- Zr(NEtMe)4 adsorbed on α-quartz SiO2(0001) with 9.7 geminal silanols per nm², coverage 0.70 per nm², reacted: ZrC12H33N4 (with H from the surface, on O), 1 C-H bond opened and 1 N-H bond formed: HSE06-D3//r2SCAN+rVV10 (remark: the same calculation in r2SCAN+rVV10 missed its lab check; other products may be lower) ΔE_ads, reactive, from the gas phase (exothermic < 0) -1.98 eV